Computed values

hydroxylated monoclinic ZrO2(-111), with 4.5 bridging OH per nm², MoCl5 adsorbed on a full inhibitor layer of acetylacetone (enol) (bound by Hacac + OH* → C5H7O2* + H2O; 3.0 per nm²), 1.33 nm² cell by r2SCAN+rVV10 (remark: not checked against measurements; includes a rearrangement of the surface; the adsorbed precursor is ionized, so this holds only at about one per cell) => molecular adsorption energy (negative if bound) -0.71 eV
a-Al2O3 (7.2 OH/nm²), trimethylgallium adsorbed on a full inhibitor layer of aniline (bound by aniline + OH* → C6H6N* + H2O; 4.5 per nm²), 1.11 nm² cell by ωB97M-V//r2SCAN+rVV10 (remark: not checked against measurements; one patch of a glass that a learned potential made; the slab has a lower form) => molecular adsorption energy (negative if bound) -0.46 eV
a-SiO2 (4.1 OH/nm²), MoO2Cl2 adsorbed on a full inhibitor layer of tris(dimethylamino)(methyl)silane (bound by SiMe(NMe2)3 + H* → SiC5H15N2* + C2H7N; 1.4 per nm²), 1.45 nm² cell by optB88-vdW//r2SCAN+rVV10 (remark: not checked against measurements; one patch of a glass that a learned potential made; the slab has a lower form) => molecular adsorption energy (negative if bound) -0.73 eV
a-HfO2 (6.7 OH/nm²), bis(cyclopentadienyl)dimethylhafnium adsorbed on a full inhibitor layer of acetic acid (bound by AcOH + OH* → C2H3O2* + H2O; 6.7 per nm²), 1.19 nm² cell by ωB97M-V//r2SCAN+rVV10 (remark: not checked against measurements; one patch of a glass that a learned potential made) => molecular adsorption energy (negative if bound) -0.95 eV